First-principles data

MGGAC gives SnNaCl3 [No. 36] a hole conductivity effective mass (directional harmonic mean) of 1.681 m_0. DFT (PBEsol) gives HfZr3N2 [No. 38] an intrinsic resistivity at 300 K of 23.7 μΩ cm. rVV10 predicts that Mo2O2Br7Cl [No. 1] has a B0 of 20 GPa. DFT (PBEsol) predicts that Ba4SeS2Te [No. 47] (+1.5% strain along [001], no Poisson relaxation) has a calculated Eg (direct) of 1.693 eV. DFT (PBEsol) gives AgCoHf4 [No. 123] a mean atomic volume of 18.5 Å³ per atom. hybrid DFT (HSE06) predicts that GaCo2LiO4 [No. 121] (remark: not the ground state) has a largest on-site spin moment of 2.596 Bohr magnetons. DFT (PBEsol) predicts that SnCu2 [No. 225] has a mean atomic volume of 17.6 Å³ per atom. PET-OMAD-S+D3(BJ) (machine-learned potential) predicts that double perovskite NbLa2LiO6 (+4.5% shear deformation between [001] and [010]) has a strain-induced change in total energy of 4.907 meV atom⁻¹ and a τ of 2.708 GPa. EAM (force field) predicts that FeTa5 [No. 123] ((100) in-plane biaxial strain of -1.2%) (remark: without LO-TO splitting) has a highest phonon wavenumber at q = 0 (without LO–TO splitting) of 203 1/cm. HSE06+D3(BJ) gives SiS [No. 36] ((010) in-plane biaxial strain of +2%) a lowest optical-branch frequency at the BZ center (negative for an imaginary mode) of 26.91 1/cm. AM05 predicts that AlCu2Pt [No. 216] has an average DOS within approximately ±0.2 eV of the Fermi level of 0.320 states/eV per atom and a Fermi velocity averaged over the Fermi surface of 10.05 10⁵ m/s. DFT (PBEsol) predicts that Ag2Mg [No. 15] has a density of 7.719 g cm⁻³, a ⟨dNN⟩ of 2.825 Å, a lattice constant a of 8.540 Å, a b lattice parameter of 5.056 Å, a length of lattice vector c of 5.847 Å and a conventional unit-cell parameter β of 125.1 deg. DFT (PBEsol) predicts that Mg2Cd3SSe4 [No. 160] has a mean atomic volume of 26.6 Å³ per atom. DFT (r2SCAN) gives Cs2ThPbS4 [P2/m] an average high-frequency dielectric constant of 5.087 and a polarization-averaged long-wavelength refractive index of 2.255. HSEsol gives Cu3Pt [No. 194] an average DOS within approximately ±0.2 eV of the Fermi level of 0.201 states/eV per atom. DFT (r2SCAN) predicts that Sn3Pb3Se2Te4 [No. 12] ((010) in-plane biaxial strain of -3%) has a mean atomic volume of 30.6 Å³ per atom. hybrid DFT (HSE06) predicts that Cr2Ta3 [No. 166] has a B0 of 224 GPa. hybrid DFT (HSE06) gives ZnAgAu2 [No. 123] (9 GPa) a mean atomic volume of 15.7 Å³ per atom. DFT (PBEsol) gives TaZr3CN3 [P4mm] an average DOS within approximately ±0.2 eV of the Fermi level of 0.318 states/eV per atom, a shear modulus (VRH average) of 167.9 GPa, an E_VRH of 419.3 GPa, an elastic constant C11 of 482.1 GPa, an elastic constant C12 of 236.0 GPa and an elastic constant C13 of 107.7 GPa. DFT (PBEsol) gives CaZrP2 [R-3m] a density of 3.916 g cm⁻³, a ⟨dNN⟩ of 2.694 Å, a lattice constant a of 3.802 Å, a length of lattice vector c of 19.64 Å and an avg. NN distance at the Ca site (6 neighbors) of 2.835 Å. DFT (PBEsol) predicts that Ti3CuZn2 [P4mm] has a Drude plasma energy ħω_p along the c axis of 3.312 eV, an orientation-averaged ρλ product of 10.47 10⁻¹⁶ Ω m², a resistivity–mean free path product in the basal plane of 8.212 10⁻¹⁶ Ω m², an out-of-plane (c-axis) ρλ product of 23.27 10⁻¹⁶ Ω m², a Poisson's ratio (Hill) of 0.330 and a longitudinal wave speed cL in a polycrystal of 5.385 km/s. PET-OMAD-S (machine-learned potential) gives W2GeSi3 [No. 129] a shear modulus (VRH average) of 161.2 GPa, an E_VRH of 384.3 GPa, an elastic constant C11 of 433.1 GPa, an elastic constant C12 of 66.06 GPa, an elastic constant C13 of 98.14 GPa and an elastic constant C33 of 488.7 GPa. DFT (r2SCAN) predicts that Ta2Mn3Si [R-3m] has a density of 11.45 g cm⁻³, a ⟨dNN⟩ of 2.556 Å, a lattice constant a of 4.858 Å, a length of lattice vector c of 11.80 Å and an avg. NN distance at the Ta site (16 neighbors) of 2.872 Å. PET-MAD-S 1.6 (machine-learned potential) predicts that Al3PtWTi [No. 38] (ε_[010] = -1%, uniaxial) has a lowest optical-branch frequency at the BZ center (negative for an imaginary mode) of 94.63 1/cm. DFT (r2SCAN) predicts that GaB4P4Sb [I-4] has a calculated E_gap of 1.22 eV. DD-RSH-CAM gives Rb2ZnGeSe4 [I-42m] a calculated E_gap of 3.58 eV. DFT (PBEsol) predicts that Zn4Hg2S5Se [No. 160] has a hole conductivity effective mass (directional harmonic mean) of 0.257 m_0, a shear modulus (VRH average) of 25.03 GPa, an E_VRH of 66.92 GPa, an elastic constant C11 of 99.11 GPa and an elastic constant C12 of 51.23 GPa. DFT (r2SCAN) gives Y4AgCd [P4/mmm] (on the lattice of Y4AgIn) a calculated E_gap of 0.00 eV. PBEsol on HSE06 bands + spin-orbit coupling predicts that Mg2STe [No. 156] ((0001) in-plane biaxial strain of +1.5%) (remark: doubtful) has a hole mobility perpendicular to the strained plane at 300 K of 1.655 cm²/(V s). r2SCAN+D3(BJ)-ATM gives Na2SiS3 [No. 36] (remark: without LO-TO splitting) a highest phonon wavenumber at q = 0 (without LO–TO splitting) of 584 1/cm. SOGGA predicts that ScV3O6 [R3] has a mean atomic volume of 10.2 Å³ per atom. LAK predicts that SiSn [No. 166] (ε_[0001] = -1%, uniaxial) has an average DOS within approximately ±0.2 eV of the Fermi level of 0.140 states/eV per atom.